r2SCAN gives Cu2HgSnSe3S (space group No. 8) a nearest neighbours (Cu–S) of 2.27 Å, a nearest neighbours (Cu–Se) of 2.43 Å, a nearest neighbours (Sn–S) of 2.47 Å and a nearest neighbours (Hg–S) of 2.61 Å.
r2SCAN gives BaAg2Hg2O4 (space group No. 125) a nearest neighbours (Hg–O) of 2.01 Å, a nearest neighbours (Ag–O) of 2.09 Å and a nearest neighbours (Ba–O) of 2.87 Å.
r2SCAN gives Ba3Ho4O9 (space group No. 155) a nearest neighbours (Ho–O) of 2.19 Å and a nearest neighbours (Ba–O) of 2.66 Å.
r2SCAN gives Cs2Li2SiO4 (space group No. 2) a nearest neighbours (Si–O) of 1.62 Å, a nearest neighbours (Li–O) of 1.88 Å, a nearest neighbours (Cs–O) of 2.88 Å and a nearest neighbours (Cs–Li) of 3.01 Å.
r2SCAN+U gives YCrWO6 (space group Pna21) a nearest neighbours (W–O) of 1.82 Å, a nearest neighbours (Cr–O) of 1.95 Å and a nearest neighbours (Y–O) of 2.29 Å.
r2SCAN gives NdOBr (space group P4/nmm) a nearest neighbours (Nd–O) of 2.34 Å and a nearest neighbours (Nd–Br) of 3.26 Å.
r2SCAN+U gives melilite-type K2CoV2O7 a nearest neighbours (V–O) of 1.65 Å, a nearest neighbours (Co–O) of 1.95 Å and a nearest neighbours (K–O) of 2.75 Å.
r2SCAN predicts that SrBON (space group No. 14) has a nearest neighbours (B–O) of 1.40 Å, a nearest neighbours (B–N) of 1.45 Å and a nearest neighbours (Sr–O) of 2.44 Å.
r2SCAN predicts that Sr3TbRhO6 (space group No. 167) has a nearest neighbours (Rh–O) of 2.09 Å, a nearest neighbours (Tb–O) of 2.28 Å and a nearest neighbours (Sr–O) of 2.53 Å.
r2SCAN gives HfGeO4 (space group No. 141) a nearest neighbours (Ge–O) of 1.74 Å and a nearest neighbours (Hf–O) of 2.11 Å.
r2SCAN gives Na2Mg2RuH8 (space group No. 55) a nearest neighbours (Ru–H) of 1.69 Å, a nearest neighbours (Mg–H) of 1.91 Å and a nearest neighbours (Na–H) of 2.28 Å.
r2SCAN gives BiV3O9 (space group C2221) a nearest neighbours (V–O) of 1.63 Å and a nearest neighbours (Bi–O) of 2.24 Å.
r2SCAN gives AgSc(SeO4)2 (space group No. 12) a nearest neighbours (Se–O) of 1.61 Å, a nearest neighbours (Sc–O) of 2.06 Å and a nearest neighbours (Ag–O) of 2.36 Å.
r2SCAN gives AgCuIn2S4 (space group No. 121) a nearest neighbours (Cu–S) of 2.30 Å, a nearest neighbours (In–S) of 2.49 Å and a nearest neighbours (Ag–S) of 2.55 Å.
r2SCAN gives Hf2(CN2)N2 (space group No. 164) a nearest neighbours (C–N) of 1.23 Å and a nearest neighbours (Hf–N) of 2.08 Å.
r2SCAN gives ordered Sr0.5Ca0.5TiO3 (space group No. 26) a nearest neighbours (Ti–O) of 1.88 Å, a nearest neighbours (Ca–O) of 2.42 Å and a nearest neighbours (Sr–O) of 2.48 Å.
r2SCAN gives BeP2 (space group No. 92) a nearest neighbours (Be–P) of 2.16 Å.
r2SCAN gives ordered CaSe0.2S0.8 (space group No. 12) a nearest neighbours (Ca–S) of 2.83 Å and a nearest neighbours (Ca–Se) of 2.91 Å.
r2SCAN predicts that NaYO2 (space group No. 15) has a nearest neighbours (Y–O) of 2.28 Å and a nearest neighbours (Na–O) of 2.38 Å.
r2SCAN predicts that AgZnVO4 (space group No. 82) has a nearest neighbours (V–O) of 1.72 Å, a nearest neighbours (Zn–O) of 1.94 Å and a nearest neighbours (Ag–O) of 2.35 Å.
r2SCAN predicts that ordered Sr0.5Ca0.5FeAsF (space group No. 99) has a nearest neighbours (Ca–F) of 2.35 Å, a nearest neighbours (Fe–As) of 2.44 Å and a nearest neighbours (Sr–F) of 2.47 Å.
r2SCAN predicts that SrIrP (space group No. 198) has a nearest neighbours (Ir–P) of 2.28 Å and a nearest neighbours (Sr–P) of 3.09 Å.
r2SCAN predicts that BeSnN2 (space group Pna21) has a nearest neighbours (Be–N) of 1.76 Å and a nearest neighbours (Sn–N) of 2.04 Å.
r2SCAN gives YbMgNiH4 (space group P213) a nearest neighbours (Ni–H) of 1.57 Å, a nearest neighbours (Mg–H) of 2.09 Å and a nearest neighbours (Yb–H) of 2.37 Å.